Computed values

Compound, Space group, Method, Remark, Energy of mixing from YSc4Al2N7 and YSc4Ga2N7 in the Cm structure [meV/atom]
YSc4AlGaN7, Cm, r2SCAN, doubtful: this method may have relaxed the cell to another structure than the given one, -3.020